We ran LAK on r2SCAN geometries on an O atom (bonded to 1 Ga and 1 Zn; to 1 In, 1 Ga and 1 Zn without the defect; 1.43 Å from the defect) at interstitial H (charge -1; as a hydroxyl; nearest metals Zn at 2.4 Å, Ga at 2.5 Å, In at 2.6 Å, Zn at 2.7 Å and Zn at 2.7 Å) in amorphous In-Ga-Zn oxide (In:Ga:Zn = 1:4:1) (remark: such values missed their lab check; a learned potential made the glass; it may ionize in a larger cell; metals trap two of the electrons, and in HSE06 such forms are almost never as stable as charge +1) and found that its nuclear quadrupole coupling constant C_Q of ¹⁷O is -5.68 MHz.

We ran r2SCAN with semicore states on an O atom (bonded to 2 In and 1 Ga at 1.83 to 2.16 Å) in amorphous In-Ga-Zn oxide (In:Ga:Zn = 1:1:2) (defect-free, quenched sample 8) (remark: such values missed their lab check; a learned potential made the glass) and found that its nuclear quadrupole coupling constant C_Q of ¹⁷O is 4.78 MHz.

We ran HSE06 on r2SCAN geometries on an O atom (of a hydroxyl; neighbours Zn at 1.97 Å (which has 4 O), Zn at 2.07 Å (4 O), Zn at 2.08 Å (4 O); H at 0.973 Å; 0.97 Å from the defect) at interstitial H (charge +1; as a hydroxyl; nearest metals Zn at 2.5 Å, Zn at 2.5 Å, Zn at 2.5 Å, Zn at 2.8 Å and Zn at 2.8 Å) in a-GaZnO (Ga:Zn = 1:2) (remark: such values missed their lab check; a learned potential made the glass) and found that its nuclear quadrupole coupling constant C_Q of ¹⁷O is -5.75 MHz and its η (EFG) is 0.31.

We ran r2SCAN with semicore states on an O atom (bonded to 3 In and 1 Zn at 1.93 to 2.23 Å) in a-InZnO (In:Zn = 2:1) (melt-quench model no. 6, without defects) (remark: such values missed their lab check; a learned potential made the glass) and found that its nuclear quadrupole coupling constant C_Q of ¹⁷O is 1.87 MHz.

When an O atom (bonded to 1 In and 2 Ga at 1.85 to 2.18 Å) in amorphous In-Ga-Zn oxide (In:Ga:Zn = 1:2:1) (defect-free, quenched sample 6) is calculated with r2SCAN with semicore states (remark: such values missed their lab check; a learned potential made the glass), the nuclear quadrupole coupling constant C_Q of ¹⁷O is 5.63 MHz.

When an O atom (bonded to 2 Ga and 2 Zn at 1.85 to 2.09 Å) in a-GaZnO (Ga:Zn = 1:1) (melt-quench model no. 4, without defects) is calculated with r2SCAN with semicore states (remark: such values missed their lab check; a learned potential made the glass), the nuclear quadrupole coupling constant C_Q of ¹⁷O is -3.10 MHz.

When an O atom (bonded to 4 Zn; to 5 Zn without the defect; 3.57 Å from the defect) at an O vacancy holding two H (charge 0; as two H on metals; the missing O was bonded to 1 Ga and 3 Zn; nearest metals Ga at 1.6 Å, Zn at 2.1 Å, Zn at 2.2 Å, Zn at 3.0 Å and Zn at 3.5 Å) in a-GaZnO (Ga:Zn = 1:5) is calculated with r²SCAN (remark: such values missed their lab check; a learned potential made the glass; includes a lasting rearrangement of the glass), the nuclear quadrupole coupling constant C_Q of ¹⁷O is -3.01 MHz and the η (EFG) is 0.84.

We ran r²SCAN on an O atom (bonded to 3 In and 1 Ga; 3.17 Å from the defect) at interstitial H (charge -1; as H on metal; nearest metals In at 1.9 Å, In at 2.3 Å, Ga at 3.0 Å, Ga at 3.1 Å and In at 3.2 Å) in a-InGaO (In:Ga = 2:1) (remark: such values missed their lab check; a learned potential made the glass; usually not the lowest form at this charge) and found that its nuclear quadrupole coupling constant C_Q of ¹⁷O is -2.66 MHz and its η (EFG) is 0.64.

When an O atom (bonded to 4 Zn; 3.41 Å from the defect) at an O vacancy (charge +2; the missing O was bonded to 1 In and 3 Zn; nearest metals Zn at 2.0 Å, Zn at 2.2 Å, Zn at 2.5 Å, In at 2.6 Å and In at 3.3 Å) in a-InZnO (In:Zn = 1:5) is calculated with LAK on r2SCAN geometries (remark: such values missed their lab check; a learned potential made the glass), the nuclear quadrupole coupling constant C_Q of ¹⁷O is 1.90 MHz.

We ran LAK on r2SCAN geometries on an O atom (bonded to 1 In and 3 Zn; 2.93 Å from the defect) at an O vacancy (charge +2; the missing O was bonded to 1 In and 3 Zn; nearest metals Zn at 2.0 Å, Zn at 2.1 Å, Zn at 2.5 Å, In at 2.8 Å and In at 2.9 Å) in a-InZnO (In:Zn = 1:2) (remark: such values missed their lab check; a learned potential made the glass; includes a lasting rearrangement of the glass) and found that its nuclear quadrupole coupling constant C_Q of ¹⁷O is -2.38 MHz.

When an O atom (bonded to 1 In and 3 Ga; to 1 In and 2 Ga without the defect; 2.80 Å from the defect) at an O vacancy holding one H (charge -1; as H on metal; the missing O was bonded to 1 In and 2 Ga; nearest metals Ga at 1.6 Å, In at 1.7 Å, Ga at 2.1 Å, Ga at 3.2 Å and Ga at 3.8 Å) in a-InGaO (In:Ga = 1:2) is calculated with LAK on r2SCAN geometries (remark: such values missed their lab check; a learned potential made the glass; metals trap two of the electrons, and in HSE06 such forms are almost never as stable as charge +1), the nuclear quadrupole coupling constant C_Q of ¹⁷O is 2.77 MHz.

When an O atom (bonded to 2 Ga and 1 Zn; 2.92 Å from the defect) at an O vacancy with one H 2.9 Å away (charge -1; as H on metal; the missing O was bonded to 3 Ga; the metals nearest to the vacant site are Ga at 1.6 Å, Ga at 1.6 Å, Ga at 2.1 Å, Ga at 3.4 Å and Ga at 3.4 Å) in amorphous Ga-Zn oxide (Ga:Zn = 5:1) is calculated with r²SCAN (remark: such values missed their lab check; a learned potential made the glass; metals trap two of the electrons), the nuclear quadrupole coupling constant C_Q of ¹⁷O is 4.80 MHz and the η (EFG) is 0.37.

We ran HSE06 on r2SCAN geometries on an O atom (bonded to 2 In and 1 Ga; 3.76 Å from the defect) at interstitial H (charge +1; as a hydroxyl; nearest metals Ga at 2.4 Å, Ga at 2.5 Å, Ga at 2.6 Å, In at 2.8 Å and Ga at 2.8 Å) in a-InGaO (In:Ga = 1:5) (remark: such values missed their lab check; a learned potential made the glass) and found that its nuclear quadrupole coupling constant C_Q of ¹⁷O is 5.96 MHz.

We ran LAK on r2SCAN geometries on an O atom (bonded to 2 Ga and 1 Zn at 1.87 to 1.99 Å) in amorphous Ga-Zn oxide (Ga:Zn = 2:1) (defect-free, quenched sample 8) (remark: such values missed their lab check; a learned potential made the glass) and found that its nuclear quadrupole coupling constant C_Q of ¹⁷O is 4.15 MHz.

We ran LAK on r2SCAN geometries on an O atom (bonded to 3 In and 1 Ga at 2.07 to 2.23 Å) in a-InGaZnO (In:Ga:Zn = 3:2:1) (melt-quench model no. 8, without defects) (remark: such values missed their lab check; a learned potential made the glass; the sign means little, as η is near 1) and found that its nuclear quadrupole coupling constant C_Q of ¹⁷O is 1.99 MHz.

When an O atom (bonded to 2 In and 1 Ga; 3.56 Å from the defect) at an O vacancy (charge +2; the missing O was bonded to 3 In and 1 Zn; nearest metals In at 2.5 Å, In at 2.6 Å, Zn at 2.7 Å, In at 2.9 Å and In at 3.4 Å) in a-InGaZnO (In:Ga:Zn = 3:1:1) is calculated with HSE06 on r2SCAN geometries (remark: such values missed their lab check; a learned potential made the glass), the nuclear quadrupole coupling constant C_Q of ¹⁷O is 6.43 MHz.

We ran LAK on r2SCAN geometries on an O atom (bonded to 2 Ga and 1 Zn; 3.00 Å from the defect) at interstitial H (charge -1; as H on metal; nearest metals Zn at 1.7 Å, Ga at 2.0 Å, In at 2.2 Å, In at 2.3 Å and Zn at 2.9 Å) in amorphous In-Ga-Zn oxide (In:Ga:Zn = 2:3:1) (remark: such values missed their lab check; a learned potential made the glass; usually not the lowest form at this charge) and found that its nuclear quadrupole coupling constant C_Q of ¹⁷O is 4.57 MHz.

We ran r²SCAN on an O atom (bonded to 1 In, 1 Ga and 1 Zn; 2.95 Å from the defect) at an O vacancy holding two H (charge 0; as two H on metals; the missing O was bonded to 3 In and 1 Zn; nearest metals Zn at 2.3 Å, In at 2.3 Å, In at 2.4 Å, In at 2.5 Å and In at 3.0 Å) in a-InGaZnO (In:Ga:Zn = 1:3:6) (remark: such values missed their lab check; a learned potential made the glass) and found that its nuclear quadrupole coupling constant C_Q of ¹⁷O is 4.86 MHz and its η (EFG) is 0.78.

We ran HSE06 on r2SCAN geometries on an O atom (bonded to 1 In and 3 Zn; 3.46 Å from the defect) at an O vacancy (charge +2; the missing O was bonded to 4 Zn; nearest metals Zn at 1.5 Å, Zn at 1.9 Å, Zn at 2.8 Å, Zn at 2.9 Å and Zn at 3.0 Å) in a-InZnO (In:Zn = 1:3) (remark: such values missed their lab check; a learned potential made the glass; includes a lasting rearrangement of the glass) and found that its nuclear quadrupole coupling constant C_Q of ¹⁷O is -3.82 MHz.

We ran r²SCAN on an O atom (bonded to 4 In; 3.45 Å from the defect) at an O vacancy with one H 2.4 Å away (charge -1; as H on metal; the missing O was bonded to 2 In, 1 Ga and 1 Zn; the metals nearest to the vacant site are In at 1.5 Å, In at 1.8 Å, Zn at 2.6 Å, Ga at 2.9 Å and Zn at 3.7 Å) in amorphous In-Ga-Zn oxide (In:Ga:Zn = 5:1:3) (remark: such values missed their lab check; a learned potential made the glass; it may ionize in a larger cell; metals trap two of the electrons, and in HSE06 such forms are almost never as stable as charge +1) and found that its nuclear quadrupole coupling constant C_Q of ¹⁷O is -1.13 MHz and its η (EFG) is 0.11.

We ran r²SCAN on an O atom (bonded to 2 In and 1 Zn; 3.66 Å from the defect) at interstitial H (charge -1; as a hydroxyl; nearest metals Zn at 2.3 Å, In at 2.5 Å, Zn at 2.5 Å, Zn at 2.7 Å and In at 3.0 Å) in a-InZnO (In:Zn = 1:1) (remark: such values missed their lab check; a learned potential made the glass; it may ionize in a larger cell; metals trap two of the electrons, and in HSE06 such forms are almost never as stable as charge +1; includes a lasting rearrangement of the glass) and found that its nuclear quadrupole coupling constant C_Q of ¹⁷O is 5.50 MHz and its η (EFG) is 0.34.

We ran HSE06 on r2SCAN geometries on an O atom (bonded to 1 In and 2 Ga; 3.74 Å from the defect) at an O vacancy holding one H (charge +1; as H on metal; the missing O was bonded to 1 In and 2 Ga; nearest metals Ga at 1.9 Å, In at 2.3 Å, Ga at 2.8 Å, In at 3.5 Å and In at 3.6 Å) in amorphous In-Ga oxide (In:Ga = 1:1) (remark: such values missed their lab check; a learned potential made the glass) and found that its nuclear quadrupole coupling constant C_Q of ¹⁷O is 4.28 MHz.

We ran r²SCAN on an O atom (bonded to 1 In, 1 Ga and 1 Zn; 3.00 Å from the defect) at an O vacancy holding one H (charge +1; as H on metal; the missing O was bonded to 1 In, 1 Ga and 2 Zn; nearest metals Ga at 1.8 Å, Zn at 2.0 Å, In at 2.5 Å, Zn at 2.6 Å and Ga at 3.2 Å) in a-InGaZnO (In:Ga:Zn = 1:1:4) (remark: such values missed their lab check; a learned potential made the glass; the sign means little, as η is near 1) and found that its nuclear quadrupole coupling constant C_Q of ¹⁷O is 4.57 MHz and its η (EFG) is 0.92.

When an O atom (bonded to 2 In, 1 Ga and 1 Zn; 2.83 Å from the defect) at an O vacancy holding one H (charge +1; as H on metal; the missing O was bonded to 2 In and 1 Ga; nearest metals In at 2.1 Å, In at 2.3 Å, Ga at 2.7 Å, Zn at 3.0 Å and Ga at 3.2 Å) in a-InGaZnO (In:Ga:Zn = 2:1:3) is calculated with HSE06 on r2SCAN geometries (remark: such values missed their lab check; a learned potential made the glass; includes a lasting rearrangement of the glass), the nuclear quadrupole coupling constant C_Q of ¹⁷O is -3.49 MHz.